Calculated properties

With WC, we obtain for the O<sub>F</sub> defect in TlAgGeF<sub>6</sub> (P312) (16.7% O-doped) a net spin moment of the cell of 1 μB and a largest spin moment on one atom of 0.409 μB.
Calculations on NiGe<sub>4</sub> (101) (P4/nbm) (5.7 Å thick film) with DFT (PBEsol) yield a mean distance to the nearest neighbour of 2.354 Å, a distance between the film's outermost nuclei of 4.371 Å and a shortest distance between two atoms of 2.305 Å.
Calculations on Al<sub>2</sub>B<sub>5</sub>N<sub>7</sub> (R3m) with HLE16 yield a calculated widest gap near the Fermi level of 4.030 eV and a calculated gap between filled and empty levels of 4.030 eV.
Calculations on a neutral La vacancy (13-fold site) in La9Co2Sn3 (P-3m1) (28-atom cell) with HSEsol yield a density of states within about 0.4 eV of the Fermi level of 0.620 states/eV per atom.
Calculations on GaIr<sub>3</sub>Sc<sub>2</sub> (P-3m1) with PET-MAD-S 1.6 (machine-learned potential) yield an elastic constant C44 of 75.47 GPa, a Poisson's ratio (Hill average) of 0.305, a longitudinal speed of sound in a polycrystal of 4.788 km/s, a transverse speed of sound in a polycrystal of 2.534 km/s and an elastic Debye temperature of 337.6 K.
Calculations on the neutral S<sub>Se</sub> defect (site 2 of 4) in Cd<sub>3</sub>Mg<sub>3</sub>S<sub>2</sub>Se<sub>4</sub> (Cm) (supercell size: 36 atoms, reference: pure elements) with DFT (PBEsol) yield a formation energy of -0.29 eV.
Calculations on RuTi<sub>3</sub> (100) (Immm) (9.2 Å thick film) with DFT (PBEsol) yield a density of states within about 0.2 eV of the Fermi level of 1.338 states/eV per atom.
Calculations on InScS<sub>2</sub> (R-3m) with DFT (PBEsol) yield a shear modulus (Hill average) of 31.52 GPa, a Young's modulus (Hill average) of 79.26 GPa, an elastic constant C11 of 99.71 GPa, an elastic constant C12 of 26.43 GPa and an elastic constant C13 of 32.02 GPa.
With PET-OMat-S (machine-learned potential), we obtain for MnTi<sub>4</sub>Se<sub>8</sub> (F-43m) a shear modulus (Hill average) of 14.80 GPa, a Young's modulus (Hill average) of 40.16 GPa, an elastic constant C11 of 57.59 GPa, an elastic constant C12 of 41.15 GPa, an elastic constant C44 of 21.94 GPa and a Poisson's ratio (Hill average) of 0.356.
Calculations on the neutral V<sub>Ga</sub> defect (next to 6 Ga, 4 Pt and 4 Ru) in Ga<sub>3</sub>PtRu<sub>2</sub> (P4/mmm) (24-atom supercell) with DFT (r2SCAN) yield a mean outward shift of the defect site's first shell of neighbours of -0.015 Å and a largest shift of a host atom of 0.070 Å.
With r2SCAN+D3(BJ), we obtain for a two-dimensional crystal of VOF<sub>2</sub> (Imm2) (number of layers: 3) a net magnetic moment of 0.25 μB per atom.
With DFT (r2SCAN), we obtain for the Ge<sub>Al</sub> defect (site 2 of 3) in Al<sub>6</sub>Ga<sub>2</sub>Sr (P4/mmm) (on 1 of 24 sublattice sites) a density of states within about 0.4 eV of the Fermi level of 0.404 states/eV per atom.
With hybrid DFT (HSE06), we obtain for BiAs<sub>7</sub>Se<sub>12</sub> (Pm) a formation energy of -0.12 eV per atom.
Calculations on GaNi<sub>2</sub>La<sub>2</sub> (100) (P4/mbm) (10.8 Å thick film) with DFT-LDA yield a density of states within about 0.2 eV of the Fermi level of 0.875 states/eV per atom.
Calculations on the Zn<sub>Mg</sub> defect (site 3 of 3) in InMg<sub>5</sub> (C2/m) (on 1 of 45 sublattice sites) with DFT (PBEsol) yield a substitution energy of 0.13 eV.
With MS0, we obtain for Fe<sub>2</sub>LaKO<sub>6</sub> (P4/mmm) a density of states within about 0.4 eV of the Fermi level of 0.225 states/eV per atom, a spin polarisation near the Fermi level of -19.03 % and a largest spin moment on one atom of 3.316 μB.
With DFT (r2SCAN), we obtain for CuKSe (11-20) (P6<sub>3</sub>/mmc) (6.2 Å thick film) a surface energy of 0.38 J/m².
Calculations on MoTaS<sub>4</sub> (Pmma) with optPBE-vdW yield a density of states within about 0.4 eV of the Fermi level of 0.498 states/eV per atom.
Calculations on Ga<sub>2</sub>InAs<sub>2</sub>Sb (100) (Imm2) (4.2 Å thick film) with HLE17 yield an electron affinity of 4.56 eV.
Calculations on the (10-10) surface of Ca2Pd4InSn (P-3m1) (11.8 Å film) with r2SCAN+SOC yield a work function of 3.37 eV.
With DFT (r2SCAN), we obtain for the neutral V<sub>La</sub> defect in Al<sub>7</sub>Ag<sub>2</sub>La<sub>2</sub>Sr (C2/m) (36-atom supercell) a mean outward shift of the defect site's first shell of neighbours of -0.025 Å and a largest shift of a host atom of 0.232 Å.
Calculations on Mg<sub>4</sub>Ca<sub>3</sub> (101) (I4/mmm) (11.1 Å thick film) with OFR2 (remark: doubtful) yield a density of states within about 0.2 eV of the Fermi level of 0.730 states/eV per atom.
Calculations on RuPtP (F-43m) with DFT (PBEsol) yield an elastic constant C44 of 57.37 GPa, a Poisson's ratio (Hill average) of 0.334, a longitudinal speed of sound in a polycrystal of 5.555 km/s, a transverse speed of sound in a polycrystal of 2.771 km/s and an elastic Debye temperature of 381.9 K.
With DFT (r2SCAN), we obtain for RhIrBaP<sub>2</sub> (I-4m2) a density of states within about 0.4 eV of the Fermi level of 0.527 states/eV per atom.